r2SCAN on HSE06 geometries predicts that substitutional W on the Al site (W_Al) in wurtzite aluminum nitride in P6_3mc, hexagonal (charge -1, spin 2, about Cs symmetry, nucleus: Al with 4 N at 1.85 to 1.90 Å, 3.17 Å from the atom with the most spin, mean of 2 alike) (remark: sensitive to the k-mesh; the isotropic part lacks core polarization) has an isotropic ²⁷Al hyperfine coupling a of 8.61 MHz and an axial ²⁷Al hyperfine coupling b (A∥ = a + 2b) of 0.60 MHz.
DD-PBE0 on HSE06 geometries predicts that a defect pair of substitutional Zr on the Al site and substitutional Cl on the O site (Zr_Al–Cl_O) in sapphire (aluminum oxide) (charge +1, spin 1/2, about C1 symmetry, nucleus: Al with 6 O at 1.84 to 2.00 Å, 3.46 Å from the atom with the most spin) (remark: the isotropic part lacks core polarization) has an isotropic ²⁷Al hyperfine coupling a of 20.7 MHz and an axial ²⁷Al hyperfine coupling b (A∥ = a + 2b) of 1.36 MHz.
r2SCAN on HSE06 geometries gives Al on C's site next to O on C's site in C in Fd-3m (charge -2, spin 1/2, about C1 symmetry, nucleus: Al with 1 O at 1.64 Å and 4 C at 1.81 to 2.21 Å, part of the defect, 2.5 Å from the atom with the most spin) (remark: the isotropic part lacks core polarization) an isotropic ²⁷Al hyperfine coupling a of -8.64 MHz and an axial ²⁷Al hyperfine coupling b (A∥ = a + 2b) of 1.33 MHz.
PBEsol on HSE06 geometries predicts that Al on Y's site next to Al on Y's site in cubic Y2O3 in Ia-3 (charge +1, spin 1/2, on the Y site with 6 O at a mean 2.28 Å and the Y site with 6 O at a mean 2.28 Å, about C1 symmetry, nucleus: Al with 4 O at 1.82 to 1.88 Å, part of the defect, 3.02 Å from the atom with the most spin) (remark: a lower, rearranged state exists; the isotropic part lacks core polarization) has an isotropic ²⁷Al hyperfine coupling a of -6.74 MHz and an axial ²⁷Al hyperfine coupling b (A∥ = a + 2b) of 0.34 MHz.
PBEsol on HSE06 geometries predicts that a defect pair of substitutional Al on the Si site and substitutional Al on the Si site (Al_Si–Al_Si) in 4H-silicon carbide (4H polytype, charge -1, spin 1/2, on the hexagonal site of Si and the hexagonal site of Si, about Cs symmetry, nucleus: Al with 4 C at 1.96 to 2.01 Å, part of the defect, 2.0 Å from the atom with the most spin, mean of 2 alike) (remark: the isotropic part lacks core polarization) has an isotropic ²⁷Al hyperfine coupling a of -11.3 MHz and an axial ²⁷Al hyperfine coupling b (A∥ = a + 2b) of 6.49 MHz.